DFT results

a-InGaZnO4 (cooling rate 270 K/ps), In atom (bonded to 6 O; 3.93 Å from the defect) at an O vacancy holding one H (charge +1; as H on metal; the missing O was bonded to 1 In and 2 Zn; nearest metals Zn at 1.8 Å, In at 2.2 Å, Zn at 2.3 Å, In at 2.8 Å and Ga at 3.1 Å) by r²SCAN (remark: such values missed their lab check, which had only other elements; a learned potential made the glass; includes a lasting rearrangement of the glass) => ¹¹⁵In quadrupolar coupling constant C_Q -213 MHz, asymmetry parameter η of the electric field gradient tensor 0.59